Pd₅Se (0 1 0) surface (#12), slab thickness = 10.8 Å; vdW-DF2 (remark: doubtful: it includes the strain energy of another functional's geometry); E_surf: 0.61 J/m^2
LaZn₅Ga₇ (#5), neutral interstitial O atom (Oᵢ), 26-site supercell, all Δμ = 0 relative to the elemental phases; r2SCAN+rVV10; defect formation enthalpy ΔHf: -2.27 eV
BaAs₂O₆ (#15), As-site Sn (Sn_As) (6-fold site), substituted fraction x = 1/8; r2SCAN; cell spin magnetic moment: 1 μB; largest local spin magnetic moment μ_spin: 0.103 μB
Ti₂NbPd₈ (#2), Pd-site Au (Au_Pd) (site 1 of 4), substituted fraction x = 1/24; HSE06 (remark: doubtful: it includes the strain energy of another functional's geometry); substitution energy E_sub: 0.41 eV
potassium astatide (0 0 1) surface (#225), slab thickness = 14.4 Å; TM; electron affinity (EA): 2.08 eV
Sc₄N₂Se₃ (0 1 0) surface (#12), slab thickness = 7.3 Å; SCAN+rVV10; calculated electronic band gap: 1.75 eV
Al₃In₂P₃Sb₂ (#44); PBEsol; V/N: 25.6 Å³/atom
bcc strontium, neutral vacancy (V_Sr), supercell of 32 atoms; r2SCAN; average outward breathing displacement of the defect's nearest neighbours: -0.178 Å; maximum host-atom displacement Δr_max: 0.178 Å